Rb3HCl2 [P-3m1] | DFT (PBEsol) | mean electron mass: 0.46 electron masses
Mg2SeI2, Cl on the Se site in a sheet, sublattice concentration 1/9 | HSE06 hybrid DFT (remark: doubtful) | net spin moment of the cell: 1 μB
Sn4PtS8Se2 [Cm], P on the Se site (site 2 of 2), sublattice concentration 1/4 | rVV10 (remark: doubtful: the moment doesn't fit the electron count, so bands are partly filled on this k-mesh) | net spin moment of the cell: 0.889 μB | largest spin moment on one atom: 0.254 μB
Sc3InS [R-3m], Ge on the In site, sublattice concentration 1/7 | HSE06 hybrid DFT (remark: doubtful: it includes the strain energy of another functional's geometry) | substitution energy: 0.55 eV
MgZrPd2 (110) surface [Fm-3m], t_film = 4.6 Å | rVV10 | density of states within about 0.2 eV of the Fermi level: 0.926 states/eV per atom
Sr2Rh4GeSb3 [P-4m2] | DFT (PBEsol) | density of states within about 0.4 eV of the Fermi level: 0.616 states/eV per atom
TiSn3S8 [P-3m1], Se substituting for S (site 3 of 4), 1 in 24 | r2SCAN+D3(BJ) | lattice constant a: 3.610 Å | lattice constant c: 23.59 Å | mean distance from the doped site to its 3 nearest neighbours: 2.663 Å | change in volume per atom: 0.669 %
HgSe [Pnma] | mTASK | mean electron mass: 0.29 electron masses [experiment: HgSe (F-43m): electron mass = 0.03 m_e (density-of-states)]
MnFeSi2 [P21], neutral Si-on-Fe antisite, 32-atom cell, from the pure elements | DFT (PBEsol) | defect formation energy: 1.60 eV
Ag3Cu3P2S8 [P1], Zn on the Cu site (site 2 of 3), sublattice concentration 1/6 | HSE06 hybrid DFT | substitution energy: 0.61 eV
Ni5SiSe2 [I4/mmm], ultrathin sheet, 1 ML | DFT-LDA | density of states within about 0.2 eV of the Fermi level: 0.553 states/eV per atom
CsVAs2S7 [C2] | r2SCAN meta-GGA | largest spin moment on one atom: 1.815 μB
CdZnS2 [Cm] | r2SCAN meta-GGA | energy of formation: -0.90 eV per atom
CrI3 [R-3], sheet, 1 layer | rVV10 | largest spin moment on one atom: 2.972 μB | magnetocrystalline anisotropy per area of the film (positive for an easy axis): 0.440 mJ/m² | orbital moment of the most magnetic element: 0.078 μB
InGaAl2N4 [I-42m], neutral Ga-site vacancy, 32-atom supercell, referenced to the pure elements | HSE06 hybrid DFT (remark: doubtful: it includes the strain energy of another functional's geometry) | defect formation energy: 7.65 eV
Na2ThF6 [P321], Cl on the F site (3-fold site), sublattice concentration 1/18 | HSE06 hybrid DFT | calculated widest gap near the Fermi level: 7.668 eV | calculated gap between filled and empty levels: 7.668 eV
Zr4NiAg (101) surface [P4/mcc], t_film = 6.2 Å | r2SCAN meta-GGA | mean distance to the nearest neighbour: 2.653 Å | distance between the film's outermost nuclei: 4.852 Å | shortest distance between two atoms: 2.500 Å
Pd4Pt4Si3Ge [I4mm] | DFT (PBEsol) | energy of formation: -0.63 eV per atom
HfZr3Sn2N2 [P3m1] | DFT (PBEsol) (remark: doubtful) | density of states within about 0.4 eV of the Fermi level: 0.469 states/eV per atom
Ba3Ga2 [P4/mbm], neutral native Ga interstitial, supercell of 30 atoms | DFT (PBEsol) | density of states within about 0.4 eV of the Fermi level: 1.132 states/eV per atom
Ge4SSe3 [Cmc21], ultrathin sheet, 2-layer | r2SCAN+rVV10 (remark: doubtful) | mean electron mass: 0.29 electron masses
BeCd4Se5 [I-4] | r2SCAN meta-GGA | lattice constant a: 9.348 Å | lattice constant c: 5.957 Å | density: 5.444 g/cm³ | mean distance to the nearest neighbour: 2.452 Å | mean distance from Se to its nearest neighbour: 2.337 Å
scheelite lanthanum niobate (101) surface, t_film = 14.6 Å | r2SCAN meta-GGA | electron affinity: 0.90 eV
orthorhombic ruthenium diboride, W on the Ru site, sublattice concentration 1/8 | optB88-vdW (remark: doubtful: it includes the strain energy of another functional's geometry) | substitution energy: -0.43 eV
Al6P2As3Sb [Pmm2] | LAK | hole mass (harmonic mean over directions): 0.331 m_e
Au12AgZn3 [P4/mmm], neutral antisite Zn on the Au sublattice (site 5 of 5), 32-atom supercell, referenced to the pure elements | DFT-LDA (remark: doubtful: it includes the strain energy of another functional's geometry) | defect formation energy: 0.09 eV
NbMo3S4Se4 [Pmm2] | rVV10 | density of states within about 0.4 eV of the Fermi level: 0.363 states/eV per atom
CASN [P21], neutral He interstitial, 36-atom supercell, referenced to the pure elements | r2SCAN+rVV10 | defect formation energy: 1.53 eV
Mn2Cr3AlS8 [R-3m], neutral S-site vacancy (next to 1 Al, 2 Cr and 1 Mn), 28-atom supercell, referenced to the pure elements | r2SCAN meta-GGA | defect formation energy: 3.92 eV
indium disilicate [Fd-3m], Mo on the Si site, sublattice concentration 1/8 | HSE06 hybrid DFT | calculated widest gap near the Fermi level: 1.556 eV | calculated gap between filled and empty levels: 1.556 eV | net spin moment of the cell: 2 μB | largest spin moment on one atom: 1.223 μB
RhCoZnGa [F-43m] | r2SCAN meta-GGA | lattice constant a: 5.844 Å
CdZn4Se4Te [Imm2], (100) surface, 8.2 Å film | DFT (PBEsol) | calculated band gap: 1.55 eV